Simulation summary

With r²SCAN+rVV10, we obtain for GeI3Br4 (Amm2) a wavelength (dip in reflectance) of 550 nm and a reflectance (dip in reflectance) of 16 %.
With r2SCAN, we obtain for SrAu2Sn2 (C2/m) a wavelength (dip in reflectance) of 540 nm and a reflectance (dip in reflectance) of 46 %.
With r2SCAN, we obtain for Sc<sub>2</sub>SiS (No. 63) a wavelength (dip in reflectance) of 490 nm and a reflectance (dip in reflectance) of 34 %.
Calculations on V<sub>6</sub>WMo<sub>2</sub> (No. 69) with r2SCAN yield a wavelength (dip in reflectance) of 410 nm and a reflectance (dip in reflectance) of 53 %.
Calculations on CaAu<sub>2</sub>Bi (No. 38) with r2SCAN yield a wavelength (dip in reflectance) of 720 nm and a reflectance (dip in reflectance) of 57 %.
Calculations on Y<sub>2</sub>Ag<sub>3</sub>Al<sub>5</sub> (No. 72) with r2SCAN yield a wavelength (dip in reflectance) of 520 nm and a reflectance (dip in reflectance) of 46 %.
With r2SCAN, we obtain for Y<sub>2</sub>Cu<sub>5</sub>Ga<sub>3</sub> (No. 72) a wavelength (dip in reflectance) of 400 nm and a reflectance (dip in reflectance) of 34 %.
With r2SCAN, we obtain for BaPd<sub>2</sub>SnSb (No. 11) a wavelength (dip in reflectance) of 460 nm and a reflectance (dip in reflectance) of 24 %.
With r2SCAN, we obtain for Cu5GeP (P4/mmm) a wavelength (dip in reflectance) of 540 nm and a reflectance (dip in reflectance) of 33 %.
Calculations on YAgGa<sub>3</sub> (No. 107) with r2SCAN yield a wavelength (dip in reflectance) of 490 nm and a reflectance (dip in reflectance) of 59 %.
Calculations on Ni (No. 225) with r2SCAN yield a wavelength (dip in reflectance) of 580 nm and a reflectance (dip in reflectance) of 67 %.
Calculations on Ti<sub>5</sub>Zn<sub>2</sub>C<sub>3</sub> (No. 166) with r2SCAN yield a wavelength (dip in reflectance) of 550 nm and a reflectance (dip in reflectance) of 38 %.
With r2SCAN, we obtain for BaMgPd (No. 129) a wavelength (dip in reflectance) of 570 nm and a reflectance (dip in reflectance) of 50 %.
Calculations on TiSnS3 (P21/m) with r²SCAN+rVV10 yield a wavelength (dip in reflectance) of 510 nm and a reflectance (dip in reflectance) of 28 %.
With r2SCAN, we obtain for CrCoNi2 (I-4m2) a wavelength (dip in reflectance) of 480 nm and a reflectance (dip in reflectance) of 62 %.
With r2SCAN, we obtain for Fe<sub>7</sub>Ga (No. 139) a wavelength (dip in reflectance) of 480 nm and a reflectance (dip in reflectance) of 50 %.